Calculated properties

wurtzite AlN (P6$_3$mc), B-on-Al substitution next to a Ca-on-Al substitution, charge 0, spin 1/2, about Cs symmetry, nucleus: Al with 4 N at 1.82 to 1.91 Å, 1.91 Å from the atom with the most spin, mean of 2 alike by HSE06 => ²⁷Al quadrupolar coupling constant 5.55 MHz, EFG asymmetry (V$_{xx}$ − V$_{yy}$)/V$_{zz}$ 0.49, net spin within the atom's Voronoi cell 0.000 electrons, s-orbital spin population in the atom's PAW sphere -0.003 electrons, p contribution to the site's PAW-sphere spin magnetisation -0.005 electrons, atomic d spin population ρ$_d$ (PAW sphere) 0.004 electrons